DFT results

| Compound | Symmetry | Functional | Result |
|---|---|---|---|
| CoNi6Sn | P-6m2 | r²SCAN | mean net atomic charge of Co from Bader analysis 0.26 e; mean net atomic charge of Ni from Bader analysis -0.14 e; mean net atomic charge of Sn from Bader analysis 0.57 e |
| YbAuSn | Imm2 | r²SCAN | B0 72 GPa |
| Se2F | P1 | r²SCAN+rVV10 | mean net atomic charge of Se from Bader analysis 0.34 e; mean net atomic charge of F from Bader analysis -0.68 e |
| ZrMnRuRh | F-43m | r²SCAN | Zr magnetic moment -0.11 μB; Mn magnetic moment 3.94 μB; Ru magnetic moment 0.39 μB; Rh magnetic moment 0.37 μB |
| CoTa2Se5 | Cmcm | r²SCAN+rVV10 | 3d orbital population per Co atom (occupied states) 7.7; Co 3d-band center vs. EF (occupied states) -2.26 eV; 5d orbital population per Ta atom (occupied states) 3.8; 4p orbital population per Se atom (occupied states) 4.4; Se 4p-band center vs. EF (occupied states) -3.41 eV |
| CaHg2CdF8 | I-4m2 | r²SCAN | Vzz(Ca) -0.189 ×10²¹ V/m²; EFG asymmetry parameter η at the Ca site 0.00; Ca NQCC (absolute value) 0.186 MHz; max. NQR freq. (Ca) 0.040 MHz; Vzz(Cd) -0.25 ×10²¹ V/m²; EFG asymmetry parameter η at the Cd site 0.00 |
| Rb2BiNpSe4 | P2/m | r²SCAN+rVV10 shifted to the HSE06 gap | n∞ 2.51; electronic part of the relative permittivity (εel) 6.29; real part of the complex refractive index at 589 nm 2.74; birefringence Δn at long wavelengths 0.249; Δn(589 nm) 0.397; direct absorption onset at α = 1 μm⁻¹ 2.53 eV |
| SnMoF6 | P-1 | HSE | theoretical minimum direct energy gap 2.19 eV |